Computed values

1. Y₉Cu₂Pd₂₂Au₃ [P1, no. 1], closely spaced impurity pair: hybrid DFT (HSE06) (remark: doubtful: it includes the strain energy of another functional's geometry) defect–defect interaction energy (negative if attractive) 0.084 eV
2. ordered Mg₀.₄Cd₀.₆Se₀.₄Te₀.₆ [Imm2, no. 44], neutral V(Cd) center (site 1 of 3), 30-atom supercell, referenced to the pure elements: MACE-MPA-0 (machine-learned potential) E_f 1.75 eV
3. Zr2TiS4Se2 [Cm]: optB88-vdW (remark: doubtful) electron band mass 0.70 m₀
4. LiCa2TcH6 [Fm-3m], Fe substituting for Tc, 1 in 4: DFT (LDA) total spin moment ms of the cell 1 μB, maximum local spin moment 0.685 μB
5. anatase TiO2 [I41/amd], (110) surface, 4.0 Å film: WC computed minimum direct energy gap 1.861 eV [measured: bulk TiO2 (anatase, I41/amd): smallest direct gap 3.5 eV]
6. Fe₈N(101) surface [I4/mmm, no. 139], 16.5 Å thick film: DFT (r2SCAN) surface energy γ 2.53 J/m^2
7. Ba2HfSe4 [P21/m]: MACE-MPA-0 (machine-learned potential) E_form -1.73 eV/atom
8. Ag5Se [P-62m], neutral Ag vacancy (next to 9 Ag and 3 Se), 36-atom cell: hybrid DFT (HSE06) density of electronic states g(E) within roughly 0.4 eV on either side of the Fermi level 0.177 states/eV per atom